Computed values

crystal & system & functional & remark & shortest bond length Ru-Al [Å] & longest bond length Ru-Al [Å] & shortest bond length Ru-Ru [Å] & longest bond length Ru-Ru [Å] & bond length Ru-C (to the adsorbate) [Å] & bond length Ru-Al (to the adsorbate) [Å] \\
\hline
bare RuAl(110) surface & surface Ru atom (bonded to 6 Al and 4 Ru, and to C and Al of the adsorbate; 0.2 Å above the adsorbate-free surface's top heavy atom) beside intact adsorbed AlMe2(OiPr), coverage 1.00 × 10¹⁴ cm⁻² & r²SCAN+rVV10 & at best metastable, as a reacted form is lower & 2.53 & 2.71 & 2.92 & 3.11 & 2.29 & 2.49 \\